## monoclinic TiMnAu₆ in C2/m
PET-OMat-S (machine-learned potential) results
remark: without LO-TO splitting
highest zone-center phonon frequency: 187 cm-1

## tetragonal FeNiLi₂ in P4mm
DFT-PBEsol results
remark: without LO-TO splitting
highest zone-center phonon frequency: 370 cm-1

## monoclinic In₂GaP₃ in C2/m
PET-OMat-S (machine-learned potential) results
remark: without LO-TO splitting
highest zone-center phonon frequency: 421 cm-1

## orthorhombic MgIrRuMnC in Pmmm
DFT-HSE06 results
remark: not the ground state; without LO-TO splitting
highest zone-center phonon frequency: 665 cm-1

## tetragonal SrMgCdSi₂ in P4₂/mmc
PET-OMat-S (machine-learned potential) results
remark: without LO-TO splitting
highest zone-center phonon frequency: 385 cm-1

## CaSnSb2 in I-42d
DFT-PBEsol results
remark: without LO-TO splitting
highest zone-center phonon frequency: 196 cm-1

## cubic cobalt diphosphide in Pa3̄
DFT-PBEsol results
remark: without LO-TO splitting
highest zone-center phonon frequency: 415 cm-1

## hexagonal Co₄RuNi in P6̄m2
DFT-PBEsol results
remark: without LO-TO splitting
highest zone-center phonon frequency: 306 cm-1

## monoclinic Sr₄PBr₅ in C2/m
PET-MAD-S 1.6 (machine-learned potential) results
remark: without LO-TO splitting
highest zone-center phonon frequency: 245 cm-1

## trigonal MgPbZn₄Te₆ in P3m1
PET-OMat-S+D3(BJ) (machine-learned potential) results
remark: without LO-TO splitting
highest zone-center phonon frequency: 279 cm-1

## tetragonal Hg₂Mg₃S₄Se in I4̄m2
PET-MAD-S 1.6 (machine-learned potential) results
remark: without LO-TO splitting
highest zone-center phonon frequency: 368 cm-1

## triclinic C₈H₆O₄ in P1̄, under an applied pressure of 2 GPa
r²SCAN+D3(BJ) results
remark: without LO-TO splitting
highest zone-center phonon frequency: 3278 cm-1